crystal & system & theory & remark & quadrupole coupling C_Q of ¹⁷O [MHz] & field-gradient asymmetry η \\
\hline
amorphous InGaZnO$_{4}$ & O atom (neighbours Ga at 1.82 Å (which has 4 O), Ga at 1.84 Å (4 O), Zn at 2.05 Å (6 O); 2.88 Å from the defect) at an O vacancy (charge 0; the missing O was bonded to 2 Ga and 1 Zn; nearest metals Ga at 1.1 Å, Zn at 2.1 Å, Ga at 2.8 Å, Ga at 3.0 Å and Ga at 3.2 Å) & LAK on r2SCAN geometries & such values missed their lab check; a learned potential made the glass; the sign means little, as η is near 1 & 5.23 & 0.92 \\